Crystal  Symmetry  System  Method  Surface energy γ [J/m^2]
La3FeO7  Cmcm  (101) surface, ending in half a plane of O over O and O  r2SCAN  0.83
Fe2CoGa  F-43m  (100) surface, ending in half a plane of FeGa over FeCo  r2SCAN  2.27
Sr2Ag2SbP  P-6m2  (11-24) surface, ending in Sr2Ag2SbP over Sr2Ag2SbP  r²SCAN+rVV10  0.82
Al1 Ga2 O6 V1  C2/c  (110) face, O termination above V  r²SCAN+U  1.32
Mo2 O8 Sc1 Tl1  P3̄m1  (101̄2) face, O termination above O  r2SCAN  0.31
Ru5Pt  P-62m  (10-11) surface, ending in half a plane of Ru over Ru, Ru and Pt  r2SCAN  3.23
Bi4 Ca10 O3  I4/mmm  (101) face, half a layer of CaO termination above Ca, CaO and Ca  r²SCAN+rVV10  0.61
La₂Hf₂O₇ pyrochlore  -  (110) face, half a layer of LaHf termination above 2 O  r2SCAN  2.09
In3 Se4  R3̄m  (0001) face, Se termination above In  r²SCAN+rVV10  0.14
NiSO4  Cmcm  (110) surface, ending in half a plane of Ni over O  r²SCAN+U  0.96
spinel ZnGa2O4  Fd-3m  (110) surface, ending in half a plane of O over half a plane of Ga, half a plane of O and ZnGaO2  r2SCAN  1.75
C1 Ta1 V2  Cmcm  (010) face, C termination above 2 V  r2SCAN  2.82
fergusonite LuTaO₄  C2/c  (111̄) face, O termination above Lu  r2SCAN  1.39
Ca2 Se3 Sn1  P3̄m1  (101̄1) face, half a layer of Sn termination above Se  r²SCAN+rVV10  0.54
DyPd2Sn  Fm-3m  (111) surface, ending in half a plane of Sn over Pd  r2SCAN  1.27
beta-MgPd3  Pm-3m  (110) surface, ending in half a plane of Pd over MgPd  r2SCAN  1.57